Relaxed structures from a DFT study of interstitial Pd at the 30° Shockley partial in Si (Fd-3m)

They can include metastable forms and reference structures, such as a clean host or a free molecule. Learned potentials proposed many of the starting structures, and made any amorphous part.

The defect in the perfect supercell (PdSi576, charge -2), relaxed in r2SCAN:
577
Lattice="20.0042 -18.8602 0 20.0042 18.8602 0 0 0 15.3993" pbc="T T T"
Pd 8.901 7.851 0.001
Si 18.89 -15.715 1.922
Si 18.888 -13.357 1.922
Si 25.55 -13.36 1.921
Si 14.444 -12.572 1.922
Si 21.111 -12.571 1.922
Si 14.443 -10.215 1.922
Si 21.108 -10.213 1.923
Si 9.999 -9.429 1.922
Si 16.665 -9.428 1.922
Si 23.329 -9.427 1.922
Si 30.012 -9.415 1.935
Si 9.999 -7.072 1.923
Si 16.666 -7.071 1.922
Si 23.333 -7.069 1.922
Si 30.003 -7.063 1.922
Si 12.222 -6.287 1.922
Si 18.888 -6.284 1.922
Si 25.554 -6.28 1.922
Si 32.227 -6.281 1.923
Si 5.553 -3.93 1.923
Si 12.222 -3.93 1.923
Si 18.889 -3.927 1.922
Si 25.556 -3.923 1.923
Si 32.228 -3.924 1.923
Si 7.776 -3.145 1.923
Si 14.444 -3.143 1.922
Si 21.111 -3.141 1.922
Si 27.779 -3.14 1.923
Si 34.45 -3.139 1.923
Si 1.107 -0.785 1.923
Si 7.775 -0.789 1.924
Si 14.444 -0.785 1.922
Si 21.112 -0.783 1.922
Si 27.78 -0.783 1.923
Si 34.449 -0.782 1.923
Si 3.33 -0.001 1.923
Si 10.002 -0.013 1.927
Si 16.666 0.002 1.922
Si 23.334 0.004 1.922
Si 30.003 0.002 1.923
Si 36.672 0.003 1.923
Si 10.006 2.341 1.935
Si 3.329 2.357 1.923
Si 16.667 2.36 1.922
Si 23.334 2.361 1.923
Si 30.003 2.36 1.923
Si 36.671 2.36 1.923
Si 5.551 3.143 1.923
Si 12.224 3.143 1.924
Si 18.889 3.146 1.922
Si 25.557 3.146 1.923
Si 32.225 3.145 1.923
Si 12.225 5.501 1.928
Si 18.891 5.503 1.923
Si 25.558 5.503 1.923
Si 32.225 5.502 1.923
Si 7.766 6.275 1.935
Si 14.447 6.288 1.924
Si 21.113 6.289 1.923
Si 27.78 6.288 1.923
Si 14.464 8.646 1.935
Si 21.115 8.647 1.923
Si 27.781 8.646 1.923
Si 16.681 9.434 1.928
Si 23.337 9.432 1.923
Si 16.671 11.792 1.924
Si 23.335 11.789 1.923
Si 18.892 12.577 1.924
Si 25.558 12.574 1.923
Si 18.891 14.934 1.923
Si 21.113 15.718 1.923
Si 27.732 -10.18 1.999
Si 20.001 -18.859 3.848
Si 20 -16.501 3.848
Si 22.222 -15.716 3.847
Si 15.555 -13.358 3.847
Si 22.22 -13.357 3.848
Si 17.777 -12.572 3.847
Si 24.442 -12.573 3.848
Si 11.11 -10.215 3.847
Si 17.775 -10.214 3.847
Si 13.332 -9.43 3.847
Si 19.996 -9.427 3.847
Si 13.333 -7.072 3.847
Si 19.998 -7.07 3.847
Si 8.888 -6.287 3.848
Si 15.554 -6.285 3.847
Si 22.221 -6.283 3.847
Si 28.891 -6.281 3.848
Si 8.888 -3.93 3.848
Si 15.555 -3.928 3.847
Si 22.221 -3.925 3.847
Si 28.89 -3.924 3.849
Si 35.561 -3.927 3.848
Si 4.443 -3.142 3.848
Si 11.112 -3.148 3.85
Si 17.777 -3.141 3.847
Si 24.443 -3.137 3.847
Si 31.114 -3.14 3.848
Si 4.443 -0.785 3.848
Si 17.777 -0.783 3.847
Si 24.445 -0.78 3.847
Si 31.114 -0.783 3.848
Si 37.783 -0.784 3.848
Si 6.665 0 3.848
Si 13.334 -0.001 3.848
Si 20 0.003 3.847
Si 26.668 0.003 3.847
Si 33.337 0.002 3.848
Si 6.664 2.358 3.847
Si 13.334 2.357 3.849
Si 20 2.36 3.847
Si 26.669 2.36 3.848
Si 33.337 2.359 3.848
Si 8.887 3.143 3.849
Si 15.556 3.145 3.848
Si 22.223 3.147 3.847
Si 28.892 3.145 3.848
Si 35.56 3.145 3.847
Si 15.559 5.503 3.849
Si 22.224 5.504 3.848
Si 28.892 5.502 3.847
Si 11.111 6.288 3.848
Si 17.781 6.289 3.849
Si 24.447 6.289 3.848
Si 31.114 6.288 3.847
Si 11.113 8.645 3.85
Si 24.448 8.646 3.848
Si 13.335 9.433 3.849
Si 20.008 9.433 3.85
Si 26.67 9.431 3.848
Si 13.334 11.791 3.848
Si 20.004 11.79 3.849
Si 26.67 11.788 3.848
Si 15.557 12.576 3.848
Si 22.226 12.575 3.848
Si 22.225 14.933 3.848
Si 17.779 15.719 3.848
Si 24.425 -10.214 3.855
Si 26.633 -9.403 3.901
Si 26.662 -7.051 3.855
Si 11.113 -0.793 3.852
Si 8.89 5.501 3.851
Si 17.788 8.646 3.852
Si 18.889 -15.715 5.772
Si 18.887 -13.358 5.772
Si 25.556 -13.357 5.772
Si 14.443 -12.573 5.772
Si 21.109 -12.572 5.773
Si 14.442 -10.215 5.772
Si 21.102 -10.214 5.775
Si 27.782 -10.215 5.785
Si 9.999 -9.429 5.772
Si 16.663 -9.428 5.771
Si 23.321 -9.426 5.778
Si 30.004 -9.427 5.772
Si 9.999 -7.072 5.773
Si 16.665 -7.071 5.772
Si 23.331 -7.068 5.773
Si 30.003 -7.069 5.772
Si 12.222 -6.288 5.773
Si 18.887 -6.284 5.771
Si 25.551 -6.273 5.778
Si 32.225 -6.284 5.772
Si 5.554 -3.928 5.773
Si 12.223 -3.932 5.774
Si 18.888 -3.926 5.771
Si 25.554 -3.918 5.775
Si 32.226 -3.926 5.772
Si 7.777 -3.143 5.772
Si 14.444 -3.143 5.772
Si 21.11 -3.14 5.771
Si 27.779 -3.138 5.773
Si 34.448 -3.141 5.773
Si 1.108 -0.784 5.773
Si 7.777 -0.785 5.772
Si 14.445 -0.786 5.773
Si 21.111 -0.782 5.772
Si 27.78 -0.781 5.773
Si 34.448 -0.784 5.773
Si 3.331 0.002 5.772
Si 10 -0.001 5.773
Si 16.667 0.002 5.772
Si 23.333 0.005 5.771
Si 30.003 0.003 5.773
Si 36.671 0.001 5.773
Si 3.33 2.359 5.772
Si 9.999 2.356 5.773
Si 16.667 2.359 5.772
Si 23.334 2.362 5.772
Si 30.003 2.36 5.773
Si 36.67 2.359 5.772
Si 5.553 3.145 5.772
Si 12.222 3.144 5.772
Si 18.89 3.145 5.773
Si 25.557 3.146 5.772
Si 32.225 3.145 5.772
Si 12.222 5.502 5.773
Si 18.892 5.503 5.773
Si 25.558 5.503 5.772
Si 32.225 5.502 5.772
Si 7.775 6.287 5.772
Si 14.445 6.289 5.772
Si 21.114 6.289 5.773
Si 27.781 6.288 5.772
Si 14.447 8.647 5.773
Si 21.117 8.647 5.774
Si 27.782 8.646 5.772
Si 16.67 9.433 5.773
Si 23.339 9.432 5.774
Si 16.668 11.79 5.773
Si 23.337 11.79 5.773
Si 18.891 12.576 5.773
Si 25.559 12.575 5.773
Si 18.89 14.933 5.773
Si 21.113 15.719 5.773
Si 20.001 -18.859 7.697
Si 20.001 -16.501 7.697
Si 22.223 -15.715 7.697
Si 15.554 -13.359 7.697
Si 22.221 -13.357 7.697
Si 17.775 -12.572 7.697
Si 24.444 -12.571 7.696
Si 11.11 -10.215 7.697
Si 17.771 -10.214 7.697
Si 24.441 -10.213 7.697
Si 13.332 -9.43 7.697
Si 19.99 -9.427 7.697
Si 26.663 -9.424 7.697
Si 13.333 -7.074 7.697
Si 19.996 -7.069 7.697
Si 26.666 -7.066 7.697
Si 8.888 -6.286 7.697
Si 15.554 -6.286 7.697
Si 22.218 -6.281 7.697
Si 28.89 -6.283 7.697
Si 8.888 -3.929 7.697
Si 15.556 -3.929 7.697
Si 22.22 -3.924 7.697
Si 28.89 -3.925 7.697
Si 35.56 -3.927 7.697
Si 4.443 -3.142 7.697
Si 11.111 -3.144 7.697
Si 17.777 -3.141 7.697
Si 24.441 -3.132 7.697
Si 31.114 -3.141 7.697
Si 4.443 -0.784 7.697
Si 11.111 -0.787 7.697
Si 17.778 -0.784 7.697
Si 24.444 -0.777 7.697
Si 31.114 -0.784 7.697
Si 37.783 -0.784 7.697
Si 6.665 0.001 7.697
Si 13.333 0.001 7.697
Si 20 0.003 7.697
Si 26.668 0.005 7.697
Si 33.337 0.001 7.697
Si 6.665 2.359 7.697
Si 13.333 2.359 7.697
Si 20.001 2.36 7.697
Si 26.669 2.361 7.698
Si 33.337 2.359 7.697
Si 8.887 3.144 7.697
Si 15.555 3.145 7.697
Si 22.223 3.147 7.697
Si 28.892 3.145 7.697
Si 35.559 3.144 7.697
Si 8.886 5.503 7.697
Si 15.556 5.503 7.697
Si 22.225 5.504 7.698
Si 28.892 5.503 7.697
Si 11.109 6.289 7.697
Si 17.779 6.289 7.697
Si 24.448 6.289 7.697
Si 31.115 6.288 7.697
Si 11.11 8.647 7.697
Si 17.782 8.647 7.697
Si 24.45 8.646 7.698
Si 13.334 9.432 7.697
Si 20.004 9.433 7.698
Si 26.672 9.431 7.697
Si 13.333 11.79 7.697
Si 20.003 11.79 7.698
Si 26.671 11.789 7.698
Si 15.556 12.575 7.697
Si 22.225 12.575 7.697
Si 22.225 14.933 7.697
Si 17.779 15.718 7.697
Si 18.889 -15.715 9.622
Si 18.887 -13.358 9.621
Si 25.556 -13.358 9.622
Si 14.443 -12.572 9.622
Si 21.108 -12.572 9.621
Si 14.442 -10.215 9.623
Si 21.102 -10.214 9.619
Si 27.781 -10.215 9.61
Si 9.999 -9.429 9.622
Si 16.663 -9.429 9.623
Si 23.322 -9.426 9.615
Si 30.004 -9.427 9.621
Si 9.999 -7.072 9.622
Si 16.665 -7.071 9.622
Si 23.33 -7.068 9.62
Si 30.002 -7.069 9.622
Si 12.222 -6.288 9.621
Si 18.887 -6.284 9.622
Si 25.55 -6.273 9.615
Si 32.225 -6.284 9.622
Si 5.554 -3.928 9.622
Si 12.223 -3.932 9.621
Si 18.888 -3.926 9.622
Si 25.554 -3.918 9.619
Si 32.226 -3.926 9.622
Si 7.777 -3.143 9.622
Si 14.444 -3.143 9.621
Si 21.11 -3.14 9.622
Si 27.779 -3.138 9.621
Si 34.448 -3.141 9.622
Si 1.108 -0.784 9.622
Si 7.776 -0.785 9.622
Si 14.445 -0.786 9.621
Si 21.111 -0.782 9.622
Si 27.78 -0.781 9.622
Si 34.448 -0.784 9.622
Si 3.331 0.002 9.622
Si 10 -0.001 9.621
Si 16.667 0.001 9.621
Si 23.333 0.005 9.623
Si 30.003 0.003 9.622
Si 36.671 0.002 9.622
Si 3.33 2.359 9.622
Si 9.999 2.356 9.621
Si 16.667 2.359 9.622
Si 23.334 2.362 9.623
Si 30.003 2.36 9.623
Si 36.67 2.359 9.622
Si 5.553 3.145 9.622
Si 12.221 3.144 9.622
Si 18.89 3.145 9.622
Si 25.557 3.146 9.623
Si 32.225 3.145 9.622
Si 12.222 5.503 9.621
Si 18.892 5.503 9.621
Si 25.558 5.504 9.623
Si 32.225 5.502 9.622
Si 7.775 6.287 9.621
Si 14.445 6.289 9.622
Si 21.114 6.289 9.622
Si 27.781 6.288 9.623
Si 14.447 8.647 9.621
Si 21.117 8.647 9.621
Si 27.781 8.646 9.623
Si 16.67 9.433 9.621
Si 23.338 9.432 9.622
Si 16.669 11.79 9.622
Si 23.337 11.79 9.622
Si 18.891 12.576 9.622
Si 25.559 12.575 9.622
Si 18.89 14.933 9.622
Si 21.113 15.719 9.622
Si 20.001 -18.859 11.547
Si 20 -16.501 11.547
Si 22.222 -15.715 11.546
Si 15.555 -13.358 11.547
Si 22.22 -13.357 11.545
Si 17.777 -12.572 11.547
Si 24.442 -12.572 11.545
Si 11.11 -10.215 11.548
Si 17.775 -10.214 11.546
Si 24.425 -10.214 11.539
Si 13.332 -9.43 11.547
Si 19.996 -9.427 11.546
Si 26.634 -9.403 11.494
Si 13.333 -7.072 11.547
Si 19.998 -7.069 11.546
Si 26.662 -7.051 11.539
Si 8.888 -6.287 11.547
Si 15.554 -6.285 11.547
Si 22.221 -6.283 11.546
Si 28.891 -6.281 11.546
Si 8.888 -3.93 11.546
Si 15.555 -3.928 11.547
Si 22.221 -3.925 11.546
Si 28.89 -3.924 11.546
Si 35.561 -3.927 11.547
Si 4.443 -3.142 11.547
Si 11.112 -3.148 11.545
Si 17.777 -3.141 11.547
Si 24.444 -3.137 11.546
Si 31.115 -3.14 11.547
Si 4.442 -0.785 11.547
Si 11.113 -0.792 11.542
Si 17.777 -0.783 11.547
Si 24.445 -0.781 11.547
Si 31.115 -0.783 11.547
Si 37.783 -0.784 11.547
Si 6.665 0 11.546
Si 13.334 -0.001 11.545
Si 20 0.003 11.547
Si 26.668 0.003 11.547
Si 33.337 0.002 11.547
Si 6.664 2.358 11.546
Si 13.333 2.357 11.546
Si 20 2.36 11.547
Si 26.669 2.36 11.547
Si 33.337 2.36 11.547
Si 8.887 3.143 11.545
Si 15.556 3.145 11.546
Si 22.223 3.147 11.548
Si 28.892 3.145 11.547
Si 35.56 3.145 11.547
Si 8.89 5.501 11.543
Si 15.558 5.503 11.546
Si 22.224 5.504 11.547
Si 28.892 5.502 11.547
Si 11.111 6.289 11.545
Si 17.781 6.289 11.546
Si 24.447 6.289 11.547
Si 31.114 6.288 11.547
Si 11.113 8.645 11.543
Si 17.787 8.647 11.543
Si 24.448 8.646 11.547
Si 13.335 9.433 11.545
Si 20.008 9.433 11.545
Si 26.67 9.431 11.547
Si 13.334 11.791 11.547
Si 20.004 11.79 11.546
Si 26.67 11.788 11.547
Si 15.557 12.576 11.547
Si 22.226 12.575 11.547
Si 22.225 14.933 11.547
Si 17.779 15.719 11.547
Si 27.734 -10.18 13.396
Si 18.889 -15.715 13.472
Si 18.888 -13.357 13.472
Si 25.55 -13.359 13.472
Si 14.444 -12.572 13.472
Si 21.11 -12.571 13.471
Si 14.443 -10.215 13.472
Si 21.108 -10.213 13.47
Si 9.999 -9.429 13.472
Si 16.665 -9.428 13.472
Si 23.329 -9.427 13.471
Si 30.013 -9.414 13.458
Si 9.999 -7.072 13.472
Si 16.666 -7.071 13.472
Si 23.333 -7.069 13.471
Si 30.003 -7.062 13.472
Si 12.221 -6.287 13.472
Si 18.888 -6.284 13.471
Si 25.554 -6.28 13.472
Si 32.227 -6.281 13.471
Si 5.553 -3.93 13.472
Si 12.222 -3.93 13.472
Si 18.889 -3.927 13.472
Si 25.556 -3.923 13.471
Si 32.228 -3.924 13.472
Si 7.776 -3.145 13.471
Si 14.444 -3.143 13.472
Si 21.111 -3.141 13.472
Si 27.779 -3.14 13.471
Si 34.45 -3.139 13.472
Si 1.108 -0.785 13.472
Si 7.775 -0.789 13.47
Si 14.444 -0.785 13.472
Si 21.111 -0.783 13.472
Si 27.78 -0.782 13.472
Si 34.45 -0.782 13.472
Si 3.33 0 13.472
Si 10.002 -0.013 13.467
Si 16.666 0.002 13.472
Si 23.334 0.004 13.472
Si 30.003 0.002 13.472
Si 36.672 0.003 13.472
Si 10.006 2.341 13.46
Si 3.329 2.357 13.472
Si 16.667 2.359 13.472
Si 23.334 2.361 13.472
Si 30.003 2.36 13.472
Si 36.671 2.36 13.472
Si 5.551 3.143 13.47
Si 12.223 3.143 13.47
Si 18.889 3.146 13.472
Si 25.557 3.146 13.472
Si 32.225 3.145 13.472
Si 12.224 5.5 13.466
Si 18.891 5.503 13.472
Si 25.558 5.503 13.472
Si 32.225 5.502 13.472
Si 7.767 6.275 13.459
Si 14.447 6.287 13.47
Si 21.113 6.289 13.472
Si 27.78 6.288 13.472
Si 14.464 8.646 13.46
Si 21.115 8.647 13.472
Si 27.781 8.646 13.472
Si 16.681 9.434 13.467
Si 23.337 9.432 13.472
Si 16.671 11.792 13.471
Si 23.336 11.789 13.472
Si 18.893 12.577 13.471
Si 25.558 12.574 13.472
Si 18.891 14.934 13.472
Si 21.113 15.718 13.472
Si 20.003 -18.857 15.397
Si 20.001 -16.5 15.397
Si 22.223 -15.715 15.397
Si 15.555 -13.358 15.397
Si 22.221 -13.357 15.396
Si 17.777 -12.572 15.396
Si 24.443 -12.571 15.396
Si 11.11 -10.215 15.397
Si 17.776 -10.214 15.396
Si 24.437 -10.215 15.396
Si 13.332 -9.429 15.397
Si 19.998 -9.428 15.396
Si 26.649 -9.414 15.397
Si 13.333 -7.072 15.397
Si 19.999 -7.07 15.396
Si 26.667 -7.061 15.397
Si 8.888 -6.287 15.397
Si 15.555 -6.285 15.396
Si 22.221 -6.283 15.396
Si 28.891 -6.281 15.397
Si 8.888 -3.929 15.397
Si 15.555 -3.928 15.397
Si 22.222 -3.926 15.397
Si 28.891 -3.924 15.397
Si 35.566 -3.919 15.397
Si 4.44 -3.148 15.397
Si 11.111 -3.146 15.397
Si 17.777 -3.141 15.396
Si 24.444 -3.139 15.397
Si 31.115 -3.141 15.397
Si 4.437 -0.792 15.397
Si 11.112 -0.789 15.397
Si 17.777 -0.784 15.397
Si 24.445 -0.782 15.397
Si 31.115 -0.783 15.397
Si 37.785 -0.781 15.397
Si 6.659 -0.012 15.397
Si 13.333 0.001 15.397
Si 20 0.003 15.397
Si 26.669 0.003 15.397
Si 33.338 0.002 15.397
Si 6.651 2.342 15.396
Si 13.333 2.359 15.397
Si 20 2.36 15.397
Si 26.669 2.36 15.397
Si 33.337 2.359 15.397
Si 8.888 3.068 15.397
Si 15.555 3.145 15.397
Si 22.223 3.146 15.397
Si 28.892 3.145 15.397
Si 35.56 3.145 15.397
Si 8.886 5.397 15.396
Si 15.556 5.503 15.397
Si 22.224 5.504 15.397
Si 28.892 5.502 15.397
Si 11.128 6.276 15.397
Si 17.779 6.289 15.397
Si 24.447 6.289 15.397
Si 31.114 6.288 15.397
Si 17.783 8.646 15.397
Si 24.448 8.646 15.397
Si 11.21 8.683 15.396
Si 20.005 9.432 15.397
Si 26.67 9.431 15.397
Si 13.406 9.457 15.396
Si 13.345 11.809 15.397
Si 20.002 11.789 15.397
Si 26.67 11.789 15.397
Si 15.567 12.586 15.397
Si 22.224 12.573 15.397
Si 22.223 14.93 15.397
Si 17.784 15.723 15.397
